A gold interstitial defect in alpha-quartz SiO$_{2}$ (charge 0, spin 1/2, about C1 symmetry, nucleus: O with 2 Si at 1.62 to 1.63 Å, 3.07 Å from the atom with the most spin) was studied in r2SCAN on HSE06 geometries (remark: this charge is never the stable one; in a test radical the isotropic part was over 25% off the all-electron value), where its isotropic hyperfine interaction with the oxygen-17 nucleus equals -14.4 MHz and its uniaxial hyperfine constant b of the oxygen-17 nucleus (A∥ = a + 2b) equals -1.53 MHz.
A carbon substitutional on aluminum in corundum (Al$_{2}$O$_{3}$) (charge +2, spin 1/2, about C1 symmetry, nucleus: O with 3 Al at 1.86 to 2.02 Å, with the most spin) was studied in HSE, where its isotropic hyperfine interaction with the oxygen-17 nucleus equals -51.5 MHz, its uniaxial hyperfine constant b of the oxygen-17 nucleus (A∥ = a + 2b) equals -119 MHz, its oxygen-17 quadrupole coupling constant (QCC) equals -12.4 MHz, its EFG asymmetry (V$_{xx}$ − V$_{yy}$)/V$_{zz}$ equals 0.24, its Voronoi spin population of the atom equals 0.764 electrons and its s-orbital spin population in the atom's PAW sphere equals 0.012 electrons.
Within HSE, Mo on Hf's site in monoclinic HfO2 (P21/c) (charge -2, spin 1, about C1 symmetry, nucleus: O with 3 Hf at 2.07 to 2.12 Å, 2.65 Å from the atom with the most spin) (remark: this charge is never the stable one) is found to have an isotropic hyperfine interaction with the oxygen-17 nucleus of -19.7 MHz, a uniaxial hyperfine constant b of the oxygen-17 nucleus (A∥ = a + 2b) of -2.80 MHz, an oxygen-17 quadrupole coupling constant (QCC) of 1.58 MHz, an EFG asymmetry (V$_{xx}$ − V$_{yy}$)/V$_{zz}$ of 0.43, a Voronoi spin population of the atom of 0.051 electrons and a s-orbital spin population in the atom's PAW sphere of 0.004 electrons.
Fe on Ti's site in rutile TiO2 (P42/mnm) (charge +1, spin 3/2, about C2v symmetry, nucleus: O with 2 Ti at 1.91 Å and 1 Fe at 2.04 Å, 2.04 Å from the atom with the most spin) was studied in r2SCAN on HSE06 geometries (remark: this charge is never the stable one; the ground state is unsure; in a test radical the isotropic part was over 25% off the all-electron value), where its isotropic hyperfine interaction with the oxygen-17 nucleus equals -0.50 MHz and its uniaxial hyperfine constant b of the oxygen-17 nucleus (A∥ = a + 2b) equals 0.64 MHz.
La on Hf's site in HfZrO4 (Pc) (polar orthorhombic phase, Hf and Zr in alternate (001) planes, charge +2, spin 3/2, about C1 symmetry, nucleus: O with 1 O at 2.08 Å, 1 Hf at 2.11 Å, 1 Zr at 2.11 Å and 1 La at 2.32 Å, 5.2 Å from the atom with the most spin) was studied in r2SCAN on HSE06 geometries (remark: a lower, rearranged state exists; the defect's images may have set the spin's place; in a test radical the isotropic part was over 25% off the all-electron value), where its isotropic hyperfine interaction with the oxygen-17 nucleus equals -27.4 MHz and its uniaxial hyperfine constant b of the oxygen-17 nucleus (A∥ = a + 2b) equals -26.8 MHz.
Within HSE, Au on Zn's site in wurtzite ZnO (P63mc) (charge +2, spin 1/2, about Cs symmetry, nucleus: O with 3 Zn at 2.01 to 2.03 Å and 1 Au at 2.31 Å, with the most spin) is found to have an isotropic hyperfine interaction with the oxygen-17 nucleus of -62.6 MHz, a uniaxial hyperfine constant b of the oxygen-17 nucleus (A∥ = a + 2b) of -90.0 MHz, an oxygen-17 quadrupole coupling constant (QCC) of -10.4 MHz, an EFG asymmetry (V$_{xx}$ − V$_{yy}$)/V$_{zz}$ of 0.10, a Voronoi spin population of the atom of 0.565 electrons and a s-orbital spin population in the atom's PAW sphere of 0.012 electrons.
Interstitial H in α-quartz GeO2 (P3121) (charge 0, spin 1/2, about C1 symmetry, nucleus: O with 2 Ge at 1.73 to 1.79 Å, 1.79 Å from the atom with the most spin) was studied in DD-PBE0 on HSE06 geometries (remark: this charge is never the stable one), where its isotropic hyperfine interaction with the oxygen-17 nucleus equals -121 MHz, its uniaxial hyperfine constant b of the oxygen-17 nucleus (A∥ = a + 2b) equals -6.92 MHz, its oxygen-17 quadrupole coupling constant (QCC) equals -8.05 MHz and its Voronoi spin population of the atom equals 0.053 electrons.
Within DD-PBE0 on HSE06 geometries, a zinc-on-gallium antisite in InGaZnO$_{4}$ (P2/m) (Ga and Zn ordered in rows, charge +1, spin 1, about Cs symmetry, nucleus: O with 2 Ga at 1.91 to 2.15 Å and 2 Zn at 1.97 to 2.01 Å, 2.61 Å from the atom with the most spin, mean of 2 alike) is found to have an isotropic hyperfine interaction with the oxygen-17 nucleus of -7.18 MHz, a uniaxial hyperfine constant b of the oxygen-17 nucleus (A∥ = a + 2b) of -7.24 MHz and a Voronoi spin population of the atom of 0.082 electrons.
A copper substitutional on zirconium in m-ZrO$_{2}$ (charge +2, spin 3/2, about C1 symmetry, nucleus: O with 3 Zr at 2.19 to 2.27 Å, 6.23 Å from the atom with the most spin) was studied in HSE (remark: a lower, rearranged state exists; the ground state is unsure), where its isotropic hyperfine interaction with the oxygen-17 nucleus equals -15.3 MHz, its uniaxial hyperfine constant b of the oxygen-17 nucleus (A∥ = a + 2b) equals -40.6 MHz, its oxygen-17 quadrupole coupling constant (QCC) equals -14.3 MHz, its EFG asymmetry (V$_{xx}$ − V$_{yy}$)/V$_{zz}$ equals 0.14, its Voronoi spin population of the atom equals 0.817 electrons and its s-orbital spin population in the atom's PAW sphere equals 0.012 electrons.